Calculated properties

Si (Fd-3m) with In on 1.56% of the Si sites (7.7×10²⁰ cm⁻³), periodic array of neutral dopants, at the undoped r2SCAN lattice, no spin-orbit coupling | r²SCAN (remark: not checked against measurements) | Fermi level below the valence band edge (undoped host with as many holes in jellium): 0.257 eV
2H-WSe2 (P63/mmc) with Ta on 2% of the W sites (3.2×10²⁰ cm⁻³), bulk layered crystal, periodic array of neutral dopants, at the undoped r2SCAN+rVV10 lattice, no spin-orbit coupling | TASK on r2SCAN+rVV10 geometries (remark: not checked against measurements; the sampled k-points may miss some valleys) | Fermi level below the valence band edge (undoped host with as many holes in jellium): 0.210 eV
SiGe (F-43m) with In on 3.12% of the Si sites (7.3×10²⁰ cm⁻³), ordered alloy, periodic array of neutral dopants, at the undoped r2SCAN lattice, no spin-orbit coupling | HSE06 on r2SCAN geometries (remark: not checked against measurements) | Fermi level below the valence band edge (undoped host with as many holes in rigid bands): 0.291 eV | density of states at the Fermi level (undoped host with as many holes in rigid bands): 4e+21 per eV per cm³
2H-MoS₂ (P63/mmc) doped on the Mo site to V/(V + Mo) = 12.5% (2.3×10²¹ cm⁻³), layered bulk, neutral dopants in a periodic supercell, undoped r2SCAN+rVV10 lattice parameters, without SOC | TASK on r2SCAN+rVV10 geometries (remark: not checked against measurements) | Fermi level below the valence band edge (undoped host with as many holes in jellium): 0.735 eV
diamond-structure Si (Fd-3m) in which B replaces 0.463% of the atoms (N_B = 2.3×10²⁰ cm⁻³), periodic charge-neutral doping, pristine r2SCAN lattice constants, SOC not included | r²SCAN (remark: not checked against measurements) | Fermi level below the valence band edge: 0.117 eV | Fermi level below the conduction band edge: 0.887 eV
F-43m SiGe host with boron incorporated at 1.56% of the silicon lattice positions (3.7×10²⁰ cm⁻³), ordered-alloy model without spin-orbit coupling, periodic arrangement of neutral dopant atoms, undoped bulk r2SCAN cell dimensions | LAK on r2SCAN geometries (remark: not checked against measurements) | Fermi level below the valence band edge: 0.186 eV | Fermi level below the conduction band edge: 1.286 eV
diamond-structure Si (Fd-3m) in which B replaces 0.781% of the atoms (N_B = 3.9×10²⁰ cm⁻³), periodic charge-neutral doping, pristine r2SCAN lattice constants, SOC not included | HSE06 on r2SCAN geometries (remark: not checked against measurements) | Fermi level below the valence band edge (undoped host with as many holes in jellium): 0.165 eV
2H-MoS2 (P63/mmc) with Nb on 4.17% of the Mo sites (7.7×10²⁰ cm⁻³), bulk layered crystal, periodic array of neutral dopants, at the undoped r2SCAN+rVV10 lattice, no spin-orbit coupling | LAK on r2SCAN+rVV10 geometries (remark: not checked against measurements) | Fermi level below the valence band edge: 0.360 eV | Fermi level below the conduction band edge: 1.394 eV
InP (F-43m) with Cd on 3.12% of the In sites (6.1×10²⁰ cm⁻³), periodic array of neutral dopants, at the undoped r2SCAN+rVV10 lattice, no spin-orbit coupling | r²SCAN (remark: not checked against measurements) | Fermi level below the valence band edge: 0.167 eV | Fermi level below the conduction band edge: 1.225 eV
F-43m InP host with beryllium incorporated at 3.12% of the indium lattice positions (6.1×10²⁰ cm⁻³), ordered neutral dopants, r2SCAN+rVV10 lattice parameters of the pristine host, spin-orbit coupling neglected | LAK on r2SCAN geometries (remark: not checked against measurements) | Fermi level below the valence band edge (undoped host with as many holes in rigid bands): 0.166 eV | density of states at the Fermi level (undoped host with as many holes in rigid bands): 5.7e+21 per eV per cm³
F-43m SiGe host with aluminum incorporated at 3.7% of the germanium lattice positions (8.7×10²⁰ cm⁻³), ordered-alloy model without spin-orbit coupling, periodic arrangement of neutral dopant atoms, undoped bulk r2SCAN cell dimensions | LAK on r2SCAN geometries (remark: not checked against measurements) | Fermi level below the valence band edge: 0.310 eV | Fermi level below the conduction band edge: 1.356 eV
InP (F-43m) with Mg on 3.7% of the In sites (7.3×10²⁰ cm⁻³), periodic array of neutral dopants, at the undoped r2SCAN+rVV10 lattice, no spin-orbit coupling | LAK on r2SCAN geometries (remark: not checked against measurements) | Fermi level below the valence band edge (undoped host with as many holes in rigid bands): 0.185 eV | density of states at the Fermi level (undoped host with as many holes in rigid bands): 6e+21 per eV per cm³